| compound | symmetry | method | atomic volume [Å³/atom] |
|---|---|---|---|
| SrCu2In | R-3m | r2SCAN meta-GGA | 23 |